{"compound": "ZnCdGeSiO6", "space_group": "R3", "method": "MACE-MPA-0 (machine-learned potential)", "elastic Debye temperature [K]": 423.2}